{"formula": "Mg2SSe", "sg": "C2/m, #12", "case": "Br_S, -2.4% (11-20) biaxial strain ({110} of the parent cubic lattice), 1 out of 9 replaced", "xc": "vdW-DF-cx", "computed largest gap near E_F [eV]": 1.927, "computed gap between the highest occupied and lowest unoccupied levels [eV]": 0.000}
{"formula": "GeO8Si3", "sg": "P2/m, #10", "xc": "HSE06", "computed largest gap near E_F [eV]": 5.538, "computed gap between the highest occupied and lowest unoccupied levels [eV]": 5.538}
{"formula": "O6Pb2SnTi", "sg": "I4mm, #107", "case": "V_Pb^0, 30 atoms/cell", "xc": "PBEsol", "remark": "doubtful: the moment doesn't fit the electron count, so bands are partly filled on this k-mesh", "computed largest gap near E_F [eV]": 2.690, "computed gap between the highest occupied and lowest unoccupied levels [eV]": 0.000}
{"formula": "GeN4Si2", "sg": "P21/m, #11", "case": "O_N (site 1 of 4), substitution level 1/16", "xc": "PBEsol", "computed largest gap near E_F [eV]": 2.382, "computed gap between the highest occupied and lowest unoccupied levels [eV]": 0.000}